Computed values

formula; system; theory; remark; result
amorphous SiO2 surface with 4.1 OH groups per square nanometer; reaction O-H* + SiH2I2 → O-SiHI2* + H2 (first ligand exchange), 1.45 nm² supercell; transition-state theory on r2SCAN+rVV10; "this method missed its lab check on barriers; a lower path may exist; one patch of a glass that a learned potential made"; "base-10 log of the elementary-step rate constant, in s⁻¹, from the adsorbed initial state at 300 °C 1.2; base-10 log of the elementary-step rate constant, in s⁻¹, from the adsorbed initial state at 400 °C 2.7"
otherwise H-passivated Si(001)-2×1 surface with rebonded SB steps; reaction B(CH3)3(g) → B(CH3)2* + CH3* (dissociative adsorption) at two neighbouring rebonded atoms at a step's foot (bare Si and bare Si), 4.73 nm² surface cell; transition-state theory on ωB97M-V//r2SCAN+rVV10; r2SCAN+rVV10 missed its lab check on barriers; "log10[k(800 °C)/s⁻¹], starting from the adsorbed state 12.1; log10[k(1000 °C)/s⁻¹], starting from the adsorbed state 12.2"
otherwise clean Si(001)-2×1, with its top layer of Ge; "reaction PHC(CH3)3* → PC(CH3)3* + H* (decomposition of an adsorbed fragment; the group's H moves to a surface Ge atom that is three or more bonds from its site, and its P atom bonds to a surface Ge atom that is two bonds from its site) at the two atoms of one dimer (Ge-PHC(CH3)3 and Ge-H), 2.36 nm² cell"; transition-state theory on rev-vdW-DF2//r2SCAN+rVV10; r2SCAN+rVV10 missed its lab check on barriers; "log10 k (k in s⁻¹) at 400 °C 3.7; log10 k (k in s⁻¹) at 600 °C 5.8; log10 k (k in s⁻¹) at 800 °C 7.1; log10 k (k in s⁻¹) at 1000 °C 8.0"